First-principles data

O3 on TiN(111) with surface NH groups at full coverage in the next nitrogen lattice positions, associative (non-dissociative) adsorption at 1.08 nm⁻² by vdW-DF2 (remark: an idealized termination; at best metastable, as a reacted form is lower in r2SCAN+rVV10; a bond of the surface opens) -> shortest O(adsorbate)-Ti(surface) bond length 1.99 Å